Computed values

- TiTa3 (C2/m): PBEsol+DMFT maximum PM-phase persistent d-shell moment 0.207 μB, largest instantaneous d-shell magnetic moment 1.620 μB, quasiparticle mass enhancement 1.060
- Mg2LaAs2 (P-3m1): PET-OMat-S (machine-learned potential) G_Hill 35.72 GPa, E_VRH 90.08 GPa, c11 106.2 GPa, c12 33.93 GPa, c13 45.15 GPa, c33 104.7 GPa